DFT results

* MnFeNi (11-20) surface (P3m1, trigonal), 3.6 Å thick layer: GGA-PBEsol (remark: doubtful) average nearest-neighbour interatomic distance 2.230 Å, extent of the slab's atomic coordinates along the surface normal 2.309 Å, minimum interatomic distance 2.110 Å
* Al3Sb2As (11-20) surface (P3m1, trigonal), 6.4 Å thick layer: GGA-PBE surface energy per unit area 0.57 J m⁻²
* Al2NP (11-20) surface (P3m1, trigonal), 6.9 Å thick layer: rSCAN electron affinity (EA) 3.63 eV
* Ni3Pd, (111) film, roughly 8 angstroms thick: r2SCAN meta-GGA net magnetization 0.73 Bohr magnetons per atom